{"formula": "NH2/NH-terminated β-Si3N4(0001) (6.0 NH2 nm⁻², 6.0 NH nm⁻²)", "case": "band of the antisymmetric N-H stretch of weakly hydrogen-bonded NH2 bonded to Si (5 modes per cell) at the reacting site before the step N-MoF5* + NH3 → N-MoF4(NH2)* + HF (earlier: MoF6 binds at N-H and loses F as HF; one surface proton had also moved), A_cell = 1.5 nm²", "xc": "r2SCAN+rVV10", "remark": "such values missed their lab check in r2SCAN+rVV10; rough for a hydrogen-bonded group", "anharmonic frequency (Morse estimate) [cm⁻¹]": 3450}
{"formula": "α-cristobalite SiO2(101) with 4.9 single silanols per nm²", "case": "band of the O-H stretch of weakly hydrogen-bonded OH bonded to Si (the lower in wavenumber of 2 such; one mode per cell) at the reacting site before the step Zr-O-H* + HfCl4 → Zr-O-HfCl3* + HCl (earlier: ZrCl4 binds at O-H and loses Cl as HCl, then H2O replaces the grafted group's Cl with OH, releasing HCl (three times)), 1.6 nm² cell", "xc": "r2SCAN+rVV10", "remark": "such values missed their lab check in r2SCAN+rVV10; rough for a hydrogen-bonded group", "anharmonic frequency (Morse estimate) [cm⁻¹]": 3490}